a fourfold-coordinated vacancy adjacent to one Sc dopant in polar HfO2 at Δμ(O) = −3 eV was studied in r2SCAN (Freysoldt) (remark: Fermi level 2 eV below the conduction edge), where its formation energy equals 2.82 eV.